DFT results

formula  system  method  remark  result
antipolar orthorhombic (Pbca) Hf0.5Zr0.5O2 with W on 12.5% of the cation sites and compensating vacancies on 6.25% of the cation sites  stress-free, one quasi-random Zr14Hf12W4O64 cell  HSE06 on r2SCAN+rVV10 geometries  not checked against measurements; the polar phase is strongly distorted  energy relative to the polar Pca21 phase 38.2 meV per formula unit
rutile TiO2  copper substitutional on titanium (Cu_Ti), charge -2, spin 1/2, about C2h symmetry, nucleus: Ti with 6 O at 1.85 to 2.12 Å, 3.44 Å from the atom with the most spin, mean of 2 alike  DD-PBE0 on HSE06 geometries  not checked against measurements  quadrupole coupling eQVzz/h of ⁴⁷Ti -12.6 MHz
gas-phase reaction Si(NMe2)3(OMe) → Si(NMe2)3 + OMe  -  ωB97M(2)//PBE0-D3(BJ)  not checked against measurements  bond dissociation enthalpy at 298 K 508.6 kJ/mol
hydrolysis of the Si–O bond in SiH3–OSiH3 (hydrogen silsesquioxane cluster model) in water  3 further explicit waters, in pure water, associative path  PBE0-D3(BJ)/SMD//B3LYP-D4  this method missed its lab check  Gibbs energy barrier at 25 °C (largest rise from the reactants or any minimum reached first) 79.4 kJ/mol; log10 of the Eyring rate per bond in s⁻¹ (25 °C, in pure water) -1.1
amorphous HfSiO4  one Kr atom, at one cell's lowest site, centred 3.32 Å from the nearest atom of the undisturbed glass, closest contact Kr to O 3.38 Å  PBE0-D3(BJ) on r2SCAN+rVV10 geometries  not checked against measurements; a learned potential made the glass  solution energy (from the free gas, negative if bound) -0.36 eV
CH2NC* + O* -> CHNC* + OH* on Mo (111)  -  r2SCAN+rVV10//rev-vdW-DF2  not checked against measurements  reaction energy (each species adsorbed separately) 0.26 eV
amorphous In-Ga-Zn oxide (In:Ga:Zn = 3:2:1)  O atom (bonded to 1 In and 2 Ga; 3.56 Å from the defect) at an O vacancy holding one H (charge -1; as H on metal; the missing O was bonded to 2 In and 1 Zn; nearest metals In at 2.0 Å, Zn at 2.3 Å, In at 2.5 Å, Ga at 2.8 Å and Ga at 3.4 Å)  HSE06 on r2SCAN geometries  such values missed their lab check; a learned potential made the glass; it may ionize in a larger cell; metals trap two of the electrons, and in HSE06 such forms are almost never as stable as charge +1  quadrupole coupling C_Q of ¹⁷O 5.77 MHz
β-Si3N4 (0001) with surface densities of 6.0 nm⁻² for NH2 and 6.0 nm⁻² for NH  W atom (in C6O6W; bonded to 6 C) of reacted W(CO)6 (turned into C6H2NO6W (with NH2 from the slab, on Si)), coverage 0.67 per nm²  r2SCAN ΔSCF on r2SCAN+rVV10 geometries  its lab check passed, but had no case like this; its calibration, in a metal, may not carry over; other products may be lower; less sure for a transition metal in a compound  core-level W 4f7/2 binding energy (from the vacuum level of the adsorbate-free surface, calibrated to one measured line) 35.39 eV
[Mn(NH3)3(H2O)3]²⁺ in aqueous solution  octahedral, sextet  B3LYP-D4/C-PCM with no outer waters  -  O-H bond length of the most positive H 0.971 Å; zero-point energy 481.8 kJ/mol; coordination number of Mn 6
bare β-Ga2O3(010)  S atom (in C2H5S; bonded to C, and to 2 Ga of the surface) of reacted EtSH (split into C2H5S (on Ga) and H (on O)), coverage 0.73 per nm²  PBEsol ΔSCF on r2SCAN+rVV10 geometries  not checked against measurements; the surface is metastable, as it has a lower form; other products may be lower  core-level S 2p3/2 binding-energy shift (relative to S bonded to H and C in gaseous EtSH) -0.51 eV
gas-phase dissociation Mg(OEt)2⁺ → Mg(OEt) + OEt⁺ (rearranged)  -  ωB97M-V//ωB97X-D3(BJ)  not checked against measurements  dissociation energy at 0 K 1.34 eV
near-interface V_N in a pseudomorphic Al0.25Ga0.75N/GaN(0001) heterostructure  6.1 Å into the Al0.25Ga0.75N from interface 1, the Ga face, (0001), of GaN against Al0.25Ga0.75N, at a site bonded to 1 Al + 3 Ga  HSE06  one site in one model; a metastable level; this method missed its lab check  transition level above valence band of Al0.25Ga0.75N (+2/+1) 0.61 eV; transition level below conduction band of Al0.25Ga0.75N (+2/+1) 3.10 eV
O-deficient site (V_O) with added F close to the a-HfO2/a-InGaZn4O7 interface  6.7 Å into the amorphous InGaZn4O7 from interface 1  HSE06  one site in one model; shallow levels aren't counted  stable charge across the gap of amorphous InGaZn4O7 1 e
polar orthorhombic (Pca21) ZrO2 with Sn on 6.25% of the cation sites  stress-free, one quasi-random Zr30Sn2O64 cell, uniform polarization reversal through the tetragonal structure  LDA  the same calculation in r2SCAN+rVV10 missed its lab check; real films switch at far lower fields  intrinsic coercive field from the path's steepest slope (forward) 10.2 MV/cm; intrinsic coercive field from the path's steepest slope (backward) 10.6 MV/cm
4H-SiC  magnesium substitutional on carbon (Mg_C), on the 2a site with 4 Si neighbours at a mean 1.89 Å  HSE06  a further charge may be stable  highest stable charge 4 e; lowest stable charge 0.00 e
FSG (SiOF) with 7 at.% F (modeled as Si36F8O68)  one Kr atom, at one cell's bottleneck, in a ring of 8 Si and 8 O atoms, centred 2.41 Å from the nearest atom of the undisturbed glass, closest contact Kr to O 2.83 Å  r2SCAN on r2SCAN+rVV10 geometries  not checked against measurements; the glass is a bond-switching model  barrier to permeation (highest point of the easiest path through the glass, relative to the free gas) 0.99 eV; barrier to diffusion (highest point of the easiest path through the glass, relative to the lowest site) 1.08 eV